Computed values

According to r2SCAN+rVV10, AlMeCl2 adsorbed on α-quartz SiO2(0001) with 9.7 geminal silanols per nm² (coverage 0.70 per nm², intact) has a minimum Al-O distance between adsorbate Al and surface O of 1.90 angstrom, an O-H(surf)···Cl hydrogen bond length (shortest, H···Cl) of 2.16 angstrom, a largest change in Al–Cl bond distance upon adsorption of 0.074 angstrom, a largest change in Al–C bond distance upon adsorption of 0.007 angstrom and a largest change in C–H bond distance upon adsorption of 0.004 angstrom.

According to vdW-DF2, AlCl3 on O-precovered Pt(111) (quarter monolayer, fcc hollows, 2×2 periodicity) (coverage 0.94 per nm², intact) has a minimum Al-O distance between adsorbate Al and surface O of 1.84 angstrom.

According to r2SCAN+rVV10, AlMe2Cl adsorbed on Si(100)-(2×1), with one OH and one H on each dimer, and every OH on the same side of the row (coverage 0.85 per nm², intact) has a minimum Al-O distance between adsorbate Al and surface O of 1.91 angstrom, an O-H(surf)···Cl hydrogen bond length (shortest, H···Cl) of 2.25 angstrom, a largest change in Al–Cl bond distance upon adsorption of 0.093 angstrom and a largest change in Al–C bond distance upon adsorption of 0.018 angstrom.

At the r2SCAN+rVV10 level, Al(OMe)3 adsorbed on hydroxylated α-Al2O3(0001), with 15.3 bridging OH per nm² (coverage 0.73 per nm², intact) shows a minimum Al-O distance between adsorbate Al and surface O of 1.83 angstrom, a shortest H···O hydrogen-bond distance (surface O-H donor) of 1.78 angstrom and a largest change in Al–O bond distance upon adsorption of 0.066 angstrom.

According to r2SCAN+rVV10, AlCl3/β-Si3N4(0001) with 6.0 OH and 6.0 NH per nm² (coverage 0.67 per nm², intact) (remark: the surface is metastable, as it has a lower form; a bond of the surface opens) has a minimum Al-O distance between adsorbate Al and surface O of 1.75 angstrom, an O-H(surf)···Cl hydrogen bond length (shortest, H···Cl) of 2.28 angstrom and a largest change in Al–Cl bond distance upon adsorption of 0.110 angstrom.

According to r2SCAN+rVV10, AlEt3 adsorbed on bare rutile SnO2(110) (coverage 0.78 per nm², intact) (remark: the gap nearly closes, so it's sensitive to the cell and method; at best metastable, as a reacted form is lower in r2SCAN+rVV10) has a minimum Al-O distance between adsorbate Al and surface O of 1.77 angstrom, a largest change in Al–C bond distance upon adsorption of 0.317 angstrom, a largest C-C bond length change, adsorbed minus free molecule of -0.054 angstrom and a largest change in C–H bond distance upon adsorption of 0.014 angstrom.

According to r2SCAN+rVV10, AlMe2Cl adsorbed on bare α-MoO3(010) (coverage 0.77 per nm², intact) (remark: the gap nearly closes, so it's sensitive to the cell and method; at best metastable, as a reacted form is lower in r2SCAN+rVV10) has a minimum Al-O distance between adsorbate Al and surface O of 1.91 angstrom, a largest change in Al–Cl bond distance upon adsorption of 0.048 angstrom and a largest change in Al–C bond distance upon adsorption of 0.024 angstrom.

At the r2SCAN+rVV10 level, AlMe3 adsorbed on TiN(111), with a full layer of O in the places of the next N, and H on one O in three (coverage 1.08 per nm², intact) (remark: an idealized termination) shows a minimum Al-O distance between adsorbate Al and surface O of 1.91 angstrom and a largest change in Al–C bond distance upon adsorption of 0.041 angstrom.

At the rev-vdW-DF2 level, AlMe2(OiPr) adsorbed on Ru(0001), with a quarter layer of O in hcp hollows (2×2) (coverage 0.99 per nm², intact) shows a minimum Al-O distance between adsorbate Al and surface O of 1.88 angstrom.

At the rev-vdW-DF2 level, Al(NMe2)3 adsorbed on Ir(111), with a quarter layer of O in fcc hollows (2×2) (coverage 0.98 per nm², intact) shows a minimum Al-O distance between adsorbate Al and surface O of 1.80 angstrom.

At the vdW-DF2 level, AlMe2Cl adsorbed on W(110), with half a layer of O in threefold hollows (2×1) (coverage 0.88 per nm², intact) (remark: at best metastable, as a reacted form is lower in r2SCAN+rVV10) shows a minimum Al-O distance between adsorbate Al and surface O of 1.89 angstrom.